DFT results

With optPBE-vdW, we obtain for the (11-20) facet of trigonal LiCeCu2P2 (lithium cerium copper phosphide) [P-3m1] (7.9 Å thick film) a work function of 3.53 eV.

With HSE06, we obtain for a (110)-oriented cubic intermetallic Pd2ZnIn surface [Fm-3m] (4.4 Å thick film) a calculated band gap of 0.00 eV.

Calculations on the (10-10) surface of Ba2SrAu6 [P6/mmm] (14.3 Å film) with GGA-PBEsol yield a density of states within about 0.2 eV of the Fermi level of 0.272 states/eV per atom.

With LDA, we obtain for a neutral Cu vacancy (next to 2 Cu, 4 In and 6 Ni) in Ni5Cu3In4 [P2/m] (24-atom cell) a density of states within about 0.4 eV of the Fermi level of 0.536 states/eV per atom.

Calculations on a (10-10)-oriented hexagonal intermetallic Zr2V3Ir surface [P63/mmc] (4.4 Å thick film) with r²SCAN yield a mean distance to the nearest neighbour of 2.503 Å, a distance between the film's outermost nuclei of 2.819 Å and a shortest distance between two atoms of 2.299 Å.

With HSE06, we obtain for Ag2B2MnO6 [R-3] a calculated widest gap near the Fermi level of 2.614 eV, a calculated gap between filled and empty levels of 2.614 eV and a largest spin moment on one atom of 2.986 μB.

With r²SCAN, we obtain for the (001) facet of tetragonal BaPt4Si4 (barium platinum silicide) [I4/m] (4.6 Å thick film) a mean distance to the nearest neighbour of 2.495 Å, a distance between the film's outermost nuclei of 2.431 Å and a shortest distance between two atoms of 2.390 Å.

Calculations on a vanadium-for-tin substitution in trigonal Ba3HfSn2O9 (barium hafnium tin oxide) [P-3m1] (1 out of 6) with vdW-DF2 yield a net spin moment of the cell of 1 μB and a largest spin moment on one atom of 0.929 μB.

With r²SCAN+SOC, we obtain for the (110) surface of Zr2NbPd [P4/mmm] (7.1 Å film) a calculated band gap of 0.00 eV.

With HSE06, we obtain for tetragonal MgCdZn2O4 (magnesium cadmium zinc oxide) [I-4m2] a lattice constant a of 4.425 Å, a lattice constant c of 8.669 Å, a density of 6.485 g/cm³, a mean distance to the nearest neighbour of 2.116 Å and a shortest distance between two atoms of 2.029 Å.

With r²SCAN+D3(BJ)-ATM, we obtain for the (100) facet of orthorhombic Nb2WTiO8 (niobium tungsten titanium oxide) [Cmmm] (6.8 Å thick film) a work function of 4.02 eV.

With r²SCAN, we obtain for a neutral phosphorus-on-selenium antisite defect (site 1 of 2) in rhombohedral PS3Se4Y8 [R-3m] (32 atoms per supercell) a mean outward shift of the defect site's first shell of neighbours of -0.116 Å and a largest shift of a host atom of 0.117 Å.

With SevenNet-l3i5 (machine-learned potential), we obtain for a (10-10)-oriented trigonal intermetallic La2Pd6Al surface [P-3m1] (5.0 Å thick film) a surface energy of 0.89 J/m².

Calculations on Co substituting for Pt in Pt2B [P63/mmc] (1 in 16) with rVV10 (remark: doubtful) yield a net spin moment of the cell of 1.37 μB.

Calculations on a molybdenum-for-titanium substitution (site 3 of 3) in monoclinic MgTi5N6 (magnesium titanium nitride) [C2/m] (1 out of 15) with GGA-PBEsol yield a density of states within about 0.4 eV of the Fermi level of 0.307 states/eV per atom.

Calculations on neutral hydrogen in an interstitial position in trigonal As2C2Hf3V [P3m1] (32 atoms per supercell) with r²SCAN yield a largest shift of a host atom of 0.137 Å.

Calculations on a neutral gallium self-interstitial in tetragonal Al3As2GaSb2 [P-4m2] (32-atom host supercell, chemical potentials taken from the elemental phases) with vdW-DF-cx (remark: doubtful: it includes the strain energy of another functional's geometry) yield a defect formation energy of 1.86 eV.

With r²SCAN+SOC, we obtain for a silicon-for-aluminum substitution in cubic intermetallic Ag7Al [Fm-3m] (1 out of 4) (remark: doubtful: it includes the strain energy of another functional's geometry) a substitution energy of 1.04 eV.

Calculations on the (11-20) surface of BaSbAsO6 [P312] (5.1 Å film) with r²SCAN+rVV10 (remark: doubtful: it includes the strain energy of another functional's geometry) yield a surface energy of 0.96 J/m².

With HSE06, we obtain for cubic Co11Si5 (cobalt silicide) [Pm-3m] a density of states within about 0.4 eV of the Fermi level of 0.247 states/eV per atom, a spin polarisation near the Fermi level of 17.43 % and a largest spin moment on one atom of 1.764 μB.

With r²SCAN, we obtain for an iron-for-ruthenium substitution (site 1 of 3) in tetragonal Ca2Ru3CoGe4 (calcium ruthenium cobalt germanide) [P-4m2] (1 out of 9) a lattice constant a of 4.140 Å, a lattice constant c of 10.15 Å, a mean distance from the doped site to its 4 nearest neighbours of 2.305 Å and a change in volume per atom of -0.980 %.

With vdW-DF3-opt1, we obtain for the (11-20) surface of LaAuZnAs2 [P3m1] (8.6 Å film) an ionization potential of 4.06 eV.

Calculations on NbPt2 [Immm] with HSE06 yield a density of states within about 0.4 eV of the Fermi level of 0.438 states/eV per atom.

With LDA, we obtain for a (001) film of intermetallic Au2Cu (film thickness ~11 Å) (remark: doubtful) a density of states within about 0.2 eV of the Fermi level of 0.264 states/eV per atom.

With rev-vdW-DF2, we obtain for HfMn4As2 [P42/mnm] (remark: doubtful: it includes the strain energy of another functional's geometry) an energy of formation of -0.37 eV per atom.

With HSE06, we obtain for the (100) facet of tetragonal Cu2FeSnS4 (copper iron tin sulfide) [I-42m] (8.1 Å thick film) (remark: not the ground state; doubtful: it includes the strain energy of another functional's geometry) a surface energy of 0.92 J/m².

With HSE06, we obtain for a neutral Hf vacancy in HfSb2 [P4/nmm] (24-atom cell, Sb-rich) (remark: doubtful: it includes the strain energy of another functional's geometry) a defect formation energy of 1.52 eV.

With LDA (VWN), we obtain for cubic Ca2RuAlO6 (calcium ruthenium aluminum oxide) [Fm-3m] (remark: not the ground state) a calculated band gap of 0.00 eV.

With GGA-PBEsol, we obtain for a sheet of MgBi2Te4 (magnesium bismuth telluride) an electron affinity of 4.20 eV.

Calculations on an arsenic-for-tellurium substitution in hexagonal ordered NbSe1.5Te0.5 [P-6m2] (1 out of 6) with r²SCAN+D3(BJ) yield a substitution energy of 0.58 eV.

Calculations on a sodium-for-aluminum substitution in cubic AlSb (aluminum antimonide) [F-43m] (1 out of 16) with LDA yield a substitution energy of 1.70 eV.

With r²SCAN, we obtain for Ca substituting for Sc in ScInGe2O7 [C2] (1 in 4) a net spin moment of the cell of 1 μB and a largest spin moment on one atom of 0.194 μB.